DFT results

Crystal, Case, Functional, Remark, Result
bare Ru(0001), "C atom (bonded to H, 2 C and Mo; one of 5 alike) of intact adsorbed Mo(C6H6)2, coverage 0.99 per nm²", r2SCAN+rVV10, "partly dissociated, with a bond stretched by over 18%; at best metastable, as a reacted form is lower", length of the C–H bond 1.08 angstrom; shortest C–C bond length 1.40 angstrom; largest bond length d(C–C) 1.43 angstrom; length of the C–Mo bond 2.33 angstrom; vertical offset Δz from the highest non-H atom of the pre-adsorption surface 3.7 angstrom
clean C54-TiSi2(001) slab, "C atom (bonded to H and 2 C, and to Ti of the surface; one of 2 alike) of intact adsorbed thiophene, surface concentration Γ = 0.64 nm⁻²", r2SCAN+rVV10, "the thin slab distorts; the surface is metastable, as it has a lower form", length of the C–H bond 1.08 angstrom; shortest C–C bond length 1.36 angstrom; largest bond length d(C–C) 1.49 angstrom; d(C–Ti_surf) 2.66 angstrom; vertical offset Δz from the highest non-H atom of the pre-adsorption surface 2.4 angstrom
0.25 ML O(fcc)/Ir(111)-(2×2), "C atom (in C2H5Zn; bonded to 2 H, C and Zn) of reacted ZnEt2 (split into C2H5Zn (on Ir) and C2H5 (on Ir)), surface concentration Γ = 0.98 nm⁻²", r2SCAN+rVV10, other products may be lower, length of the C–H bond 1.09 angstrom; bonded C–C distance 1.53 angstrom; length of the C–Zn bond 1.94 angstrom; vertical offset Δz from the highest non-H atom of the pre-adsorption surface 2.7 angstrom
a-SiO2 with OH coverage of 4.1 nm⁻², "C atom (in a molecule with no bond to the surface; bonded to 2 H and 2 C; 1.3 Å below the adsorbate-free surface's top heavy atom) of intact adsorbed BuSH, surface concentration Γ = 0.69 nm⁻²", r2SCAN+rVV10, "one small patch, and a learned potential made the glass; the surface is metastable, as it has a lower form", length of the C–H bond 1.09 angstrom; bonded C–C distance 1.52 angstrom